Simulation summary

gas-phase reaction MoH2Cp2 + HOSiH2OSiH2OH → MoH(OSiH2OSiH2OH)Cp2 + H2, path: proton relay through the neighboring OH; second reactant: a molecular model of a pair of neighbouring silanols; surface modeled: silica / ωB97M-V//ωB97X-D3(BJ) / Eckart tunneling correction factor for the highest transition state at 100 °C: 1.3 / Eckart tunneling correction factor for the highest transition state at 200 °C: 1.2 / Eckart tunneling correction factor for the highest transition state at 300 °C: 1.1 / Eckart tunneling correction factor for the highest transition state at 400 °C: 1.1
gaseous Ni(CO)3(SMe2)⁺, doublet, cation of: tricarbonyl(dimethyl sulfide)nickel / ωB97X-D3(BJ) / ZPE: 2.748 eV
the aqueous conversion of [PbCl2(H2O)] (trigonal pyramidal, singlet) to [PbCl2(H2O)2] (seesaw, singlet), balanced by liquid water / r2SCAN-D4/SMD//B3LYP-D4 with no outer waters (remark: not checked against measurements) / standard Gibbs energy change (ΔG°, 25 °C): 0.2 kJ/mol
amorphous In-Ga-Zn oxide (In:Ga:Zn = 5:1:3), O atom (bonded to 2 In and 1 Zn; to 3 In and 1 Zn without the defect; 1.63 Å from the defect) at interstitial H (charge +1; as a hydroxyl; nearest metals Zn at 2.3 Å, In at 2.6 Å, In at 2.7 Å, In at 2.8 Å and In at 2.9 Å) / r2SCAN (remark: not checked against measurements; a learned potential made the glass; without the cell's charged background, about 0.2 eV higher per unit of positive charge; with the core hole its sign may differ) / O 1s BE shift (initial state only) vs. mean O BE of the defect-free film: -0.41 eV / initial-state ΔBE(O 1s) vs. the same atom without the defect: -0.04 eV
H₃PO₄-mediated Si–N bond hydrolysis in Si(CH₂SiH₃)(OH)₂–NHSiH₃ (SiCN cluster model) in water, 3 further explicit waters, etchant at 1 mol/L, associative path / ωB97M-V/C-PCM//B3LYP-D4 (remark: this method missed its lab check; in ωB97M-V/SMD it lies below a neighboring minimum, so is no barrier from that side) / Gibbs free energy of the second transition state (H transfer) relative to the separated reactants at 25 °C: 28.9 kJ/mol
a-SiCN:H with 39 at.% H (modeled as Si₃₆N₂₂C₂₈H₅₄), reaction Si-CH3 + HBr → Si-Br + CH4 of one molecule with one Si-CH3 bond, lowest found in a search over such bonds / rev-vdW-DF2 on r2SCAN+rVV10 geometries (remark: the same calculation in r2SCAN+rVV10 missed its lab check on reaction energies; the glass is a bond-switching model) / E_products − E_reactants (free molecule and empty glass as reactants, byproduct removed to the gas phase): -1.31 eV
TaCl₅ on clean Cu₂O(111), coverage 0.81 per nm², intact / r2SCAN+rVV10 (remark: distant slab atoms move, so it may depend on the cell's size; the surface is metastable, as it has a lower form) / E_def(surface): 1.44 eV / adsorbate distortion energy: 2.10 eV / interaction energy of the strained adsorbate and surface in the distortion/interaction analysis: -7.04 eV / nonlocal dispersion contribution to the adsorption energy: -0.67 eV / change in vibrational zero-point energy (ZPE) due to adsorption: 0.02 eV / top harmonic vibrational wavenumber of the adsorbate: 383 1/cm
amorphous InGaZnO₄ surface at a coverage of 6.9 OH per nm², C atom (in C11H24N3Zr; bonded to H, 2 C and Zr; one of 5 alike) of reacted ZrCp(NMe2)3 (turned into C11H24N3Zr (with H from the slab, on Ga and O)), coverage 0.86 per nm² / r2SCAN ΔSCF on r2SCAN+rVV10 geometries (remark: its lab check passed, but had no case like this; one small patch, and a learned potential made the glass; the surface is metastable, as it has a lower form; other products may be lower) / E_B(C 1s) (adsorbate-free surface E_vac = 0, calibrated to one experimental line): 289.81 eV
α-AlF3(01-12) at its fivefold site, reaction Al* + F* + NH3(g) → Al(NH2)* + HF(g) at a top Al atom (originally bonded to 5 F), 1.92 nm² cell / r2SCAN+rVV10 (remark: not checked against measurements) / reaction energy for uptake of the ligand: 0.50 eV
OZn (P6₃mc), iron replacing zinc at the prismatic stacking fault on the (11-20) plane, with a shift of 1/2[1-101], charge +1 / HSE06 on r2SCAN geometries (remark: not checked against measurements) / ΔE_seg (site adjacent to the fault plane, nearest position, negative = segregation favored): 0.005 eV / ΔE_seg (most favorable site near the fault, negative = segregation favored): -0.079 eV
gas-phase VO₂(OH) fragmentation yielding VO₂ and OH / B2GP-PLYP-D3(BJ)//ωB97X-D3(BJ) (remark: not checked against measurements) / D_0: 5.04 eV
Al₇InN₈ (Cm), Ca_In, an ordered alloy / HSE06 / d_min(Ca–N), q = +1: 2.15 Å / displacement of Ca from the lattice site in charge state +1: 0.15 Å / d_min(Ca–N), q = 0: 2.16 Å / displacement of Ca from the lattice site in charge state 0: 0.13 Å
NTa (P-6m2), isolated [10-10] nanowire with a diameter of 0.46 nm, made, 8 atoms per repeat, as Ta4N4 / r2SCAN / proportion of bulk bonds up to 2.67 Å long missing from the unrelaxed as-cut structure: 50 % / fraction of undercoordinated atoms in the ideal bulk-cut structure: 100 %
a free-standing (001) film of 4 cation layers cut from tetragonal (P42/nmc) HfO2, indexed on a 3.6 × 3.6 × 5.2 Å cell, bare / one-shot HSE06 on r2SCAN+rVV10 orbitals and geometries (remark: not checked against measurements) / parent-crystal ΔE vs. bulk monoclinic (P21/c): 155.5 meV per cation
Si, nearest-neighbor In_Si–B_Si pair, in its lowest form at each charge / DD-r2SCAN / relaxation volume in charge state -1 with the Fermi level at the valence band maximum: -4.8 Å³ / ΔV_rel (q = -1, E_F = E_C): -2.0 Å³ / strain derivative of the defect formation energy, dE_f/dε, for biaxial tension in the (001) plane, q = -1, E_F at the VBM: 37 meV/% / rate of change of the formation energy with uniaxial-stress tensile strain along [110], q = -1, Fermi energy at the valence band edge, lowest value over orientations: 1 meV/% / max. dE_f/dε over orientations (uniaxial stress ∥ [110], tensile ε > 0, q = -1, E_F = E_VBM): 34 meV/%
amorphous In-Ga-O with In:Ga = 1:1, Ga atom (neighbours O at 1.82, 1.85, 1.86 and 1.87 Å; nearest metal Ga at 3.05 Å; 4.58 Å from the defect) at an O vacancy (charge +1; the missing O was bonded to 3 Ga; nearest metals Ga at 1.8 Å, Ga at 2.0 Å, Ga at 2.5 Å, In at 3.4 Å and Ga at 3.9 Å) / r2SCAN (remark: a learned potential made the glass; it may ionize in a larger cell; this form is never the stable one in HSE06) / s-projected atomic spin population (PAW sphere): 0.007 electrons / p-electron spin moment of the atom within its PAW sphere: 0.004 electrons / local d spin magnetization in the PAW sphere: 0.001 electrons
CH3NH adsorbed on Si-terminated Mo3Si(110) / rev-vdW-DF2 / total net Bader charge summed over the adsorbate atoms: -0.68 e / Δφ on adsorption at 1.35 nm² per adsorbate: -0.38 eV / top harmonic vibrational frequency of the adsorbed species: 3340 1/cm
gaseous Mo(NtBu)Me⁻, triplet, anion of: (tert-butylimido)(methyl)molybdenum / B2GP-PLYP-D3(BJ)//ωB97X-D3(BJ) (remark: the singlet is spin-contaminated, so the true gap is probably about twice this; spin-contaminated) / singlet–triplet electronic energy gap (E_S − E_T): 0.19 eV
gas-phase dissociative ionization e⁻ + BCl3(py) → BCl3 + pyridine⁺ + 2 e⁻, py: pyridine / B2GP-PLYP-D3(BJ)//ωB97X-D3(BJ) (remark: not checked against measurements) / thermochemical threshold E_th(0 K): 10.28 eV
Al₄LuNi (Cmcm), r2SCAN structure, axes a < c < b / LAK + Boltzmann transport with a constant mean free path (remark: not checked against measurements) / transverse orbital magnetoresistance ratio averaged over three axes for field times mean free path of 100 T nm: 2.3 % / transverse orbital magnetoresistance ratio averaged over three axes for field times mean free path of 1000 T nm: 49 % / orbital Δρ_∥/ρ_0 averaged over three axes at Bℓ = 100 T·nm: 1.6 % / orbital Δρ_∥/ρ_0 averaged over three axes at Bℓ = 1000 T·nm: 25 %
the gas-phase ion-pair formation e⁻ + CoCl2(SMe2) → CoCl2⁻ + Me2S⁺ + e⁻ / ωB97M-V//ωB97X-D3(BJ) (remark: not checked against measurements) / thermochemical threshold E_th(0 K): 7.01 eV
CHCHCHC* → CHCHCC* + H* on Al/Ir-terminated IrAl(110) / harmonic transition-state theory on rev-vdW-DF2 (remark: this method missed its lab check on barriers) / log10 of the rate constant of the forward reaction in s⁻¹ at 200 °C: 1.5 / log10 of the rate constant of the forward reaction in s⁻¹ at 300 °C: 3.5 / log10 of the rate constant of the forward reaction in s⁻¹ at 400 °C: 5.0 / log10 of the reverse rate constant in s⁻¹ at 300 °C, per site at unit coverages: 2.0
monoclinic O₂Zr (P2₁/c), N_O, charge 0, spin 1/2, on the O site with 3 Zr at a mean 2.09 Å, about C1 symmetry / HSE06 (remark: this charge is never the stable one) / net unpaired spin on all nitrogen atoms combined: 0.85 electrons / net unpaired spin on all oxygen atoms combined: 0.15 electrons / net unpaired spin on all zirconium atoms combined: 0.00 electrons
gas-phase reaction Ir(MeCp)(chd) + H2 → IrH(chd) + MeCpH, chd: 1,3-cyclohexadiene / ωB97M(2)//PBE0-D3(BJ) (remark: not checked against measurements) / ΔH_298K for the reaction: 277.5 kJ/mol